First-principles data

ωB97M-V/SMD//B3LYP-D4 with no outer waters gives [Hg(C2H8N2)(H2O)3]²⁺(aq) (distorted square pyramidal, singlet, ligand bound by 2 amine N; ligand, in any protonation state: ethylenediamine) an intrinsic atomic orbital charge on Hg of 1.44 e, an intrinsic atomic orbital charge on the ethylenediamine ligand of 0.35 e, a mean intrinsic atomic orbital charge per water ligand of 0.07 e and an intrinsic atomic orbital charge on the most positive H of 0.443 e.